Computed values

The zinc–hydrogen complex (Zn_Ga–H_i) in zinc-blende GaP (F-43m) (charge -1, spin 1/2, about Cs symmetry, nucleus: P with 4 Ga at 2.36 to 2.38 Å, 2.38 Å from the atom with the most spin, mean of 2 alike) was studied in HSE06 (remark: this charge is never the stable one), where its atomic spin population (Voronoi partitioning) equals 0.036 electrons, its site-projected net spin of s character (PAW sphere) equals 0.004 electrons, its p-orbital spin population in the atom's PAW sphere equals 0.013 electrons and its Nd↑ − Nd↓ in the atom's PAW sphere equals 0.002 electrons.
The aluminum–aluminum complex (Al_Y–Al_Y) in C-type Y2O3 (charge -1, spin 1/2, on the Y site with 6 O at a mean 2.28 Å and the Y site with 6 O at a mean 2.28 Å, about C1 symmetry, nucleus: Y with 6 O at 2.21 to 2.41 Å, with the most spin) was studied in PBEsol on HSE06 geometries, where its atomic spin population (Voronoi partitioning) equals 0.177 electrons.
The aluminum–hydrogen complex (Al_Zr–H_i) in HfZrO4 (Pc) (polar orthorhombic phase, Hf and Zr in alternate (001) planes, charge +1, spin 1/2, about C1 symmetry, nucleus: Hf with 7 O at 2.05 to 2.27 Å, 2.11 Å from the atom with the most spin) was studied in r2SCAN on HSE06 geometries (remark: a lower, rearranged state exists), where its atomic spin population (Voronoi partitioning) equals -0.008 electrons.
Tin-site rhodium in rutile SnO2 (P42/mnm) (charge +1, spin 1, about D2h symmetry, nucleus: Sn with 6 O at 2.06 to 2.07 Å, 4.77 Å from the atom with the most spin, mean of 4 alike) was studied in DD-PBE0 on HSE06 geometries, where its atomic spin population (Voronoi partitioning) equals 0.000 electrons.
Within DD-PBE0 on HSE06 geometries, the carbon–titanium complex (C_Si–Ti_Si) in β-Si3N4 (charge +1, spin 1/2, about C1 symmetry, nucleus: Si with 4 N at 1.72 to 1.73 Å, 1.72 Å from the atom with the most spin, the lower in isotropic coupling's size of 2 such) is found to have an atomic spin population (Voronoi partitioning) of 0.011 electrons.
The lutetium–zirconium complex (Lu_Hf–Zr_Hf) in monoclinic HfO2 (charge 0, spin 1/2, about C1 symmetry, nucleus: Lu with 7 O at 2.14 to 2.33 Å, part of the defect, 2.25 Å from the atom with the most spin) was studied in r2SCAN on HSE06 geometries, where its atomic spin population (Voronoi partitioning) equals 0.009 electrons.
Magnesium-site manganese in rock-salt MgO (charge +1, spin 2, about D4h symmetry, nucleus: Mn with 6 O at 1.98 to 2.17 Å, part of the defect and with the most spin) was studied in HSE06, where its atomic spin population (Voronoi partitioning) equals 3.765 electrons, its site-projected net spin of s character (PAW sphere) equals 0.022 electrons, its p-orbital spin population in the atom's PAW sphere equals 0.027 electrons and its Nd↑ − Nd↓ in the atom's PAW sphere equals 3.701 electrons.
Within r2SCAN on HSE06 geometries, the germanium–yttrium complex (Ge_Al–Y_Al) in w-AlN (charge 0, spin 1/2, about C1 symmetry, nucleus: Ge with 4 N at 1.91 to 1.96 Å, part of the defect and with the most spin) (remark: this charge is never the stable one) is found to have an atomic spin population (Voronoi partitioning) of 0.272 electrons.
Within r2SCAN on HSE06 geometries, a substitutional technetium atom in C (Fd-3m) (charge 0, spin 1/2, about D2d symmetry, nucleus: C with 4 C at 1.53 to 1.55 Å, 4.38 Å from the atom with the most spin, mean of 4 alike) is found to have an atomic spin population (Voronoi partitioning) of 0.000 electrons.
The cadmium–magnesium complex (Cd_Ga–Mg_Ga) in wurtzite GaN (charge 0, spin 1, about Cs symmetry, nucleus: Cd with 4 N at 2.12 to 2.21 Å, part of the defect, 2.21 Å from the atom with the most spin) was studied in HSE06, where its atomic spin population (Voronoi partitioning) equals 0.081 electrons, its site-projected net spin of s character (PAW sphere) equals -0.034 electrons, its p-orbital spin population in the atom's PAW sphere equals 0.059 electrons, its Nd↑ − Nd↓ in the atom's PAW sphere equals 0.076 electrons and its f-orbital spin population in the atom's PAW sphere equals 0.006 electrons.
The aluminum–hydrogen complex (Al_Si–H_i) in zircon-type ZrSiO4 (charge +1, spin 1/2, about C1 symmetry, nucleus: Si with 4 O at 1.62 to 1.63 Å, 3.44 Å from the atom with the most spin) was studied in DD-PBE0 on HSE06 geometries, where its atomic spin population (Voronoi partitioning) equals -0.001 electrons.
Ca on Si's site in 4H-SiC (P63mc) (4H polytype, charge 0, spin 1, on the quasi-cubic site of Si, about Cs symmetry, nucleus: Si with 4 C at 1.86 to 1.91 Å, 1.86 Å from the atom with the most spin, mean of 4 alike) was studied in PBEsol on HSE06 geometries, where its atomic spin population (Voronoi partitioning) equals 0.008 electrons.